Simulation summary

Compound & Space group & Theory & Result \\
\hline
Ta$_2$NbV & P4/mmm & r2SCAN & ρλ along the worst axis 10.1 ×10⁻¹⁶ Ω m² \\
Pd$_6$Al & R$\bar{3}$m & r2SCAN & ΔH$_f$ -0.3 eV/atom \\
CsHgHF$_6$ & Cm & r2SCAN & minimum H–F interatomic distance 1.00 Å; minimum Hg–F interatomic distance 1.92 Å; minimum Cs–F interatomic distance 2.98 Å \\
ZnGe$_2$Br$_6$ & C2/c & r²SCAN+rVV10 & mean atoms-in-molecules (AIM) basin volume for Zn 14.0 Å^3; mean atoms-in-molecules (AIM) basin volume for Ge 19.3 Å^3; mean atoms-in-molecules (AIM) basin volume for Br 36.1 Å^3 \\
Y$_2$Fe$_3$Al$_{14}$ & P6$_3$/mmc & r2SCAN & net magnetic moment μ 0.0 μB/atom \\
Y$_3$Sc$_4$Rh$_4$ & Immm & r2SCAN & ΔH$_f$ -0.7 eV/atom \\
MoRh$_6$Pt & P4/mmm & r2SCAN & ε$_2$ at 0.5 eV excluding the intraband (Drude) term 170; ε$_2$ at 0.75 eV excluding the intraband (Drude) term 102; ε$_2$ at 1 eV excluding the intraband (Drude) term 69; ε$_2$ at 1.25 eV excluding the intraband (Drude) term 64; ε$_2$ at 1.5 eV excluding the intraband (Drude) term 59; ε$_2$ at 2 eV excluding the intraband (Drude) term 40 \\
Tl$_2$FeRhO$_6$ & R3 & r²SCAN+U & mean atoms-in-molecules (AIM) basin volume for Tl 15.7 Å^3; mean atoms-in-molecules (AIM) basin volume for Fe 7.6 Å^3; mean atoms-in-molecules (AIM) basin volume for Rh 11.3 Å^3; mean atoms-in-molecules (AIM) basin volume for O 11.2 Å^3 \\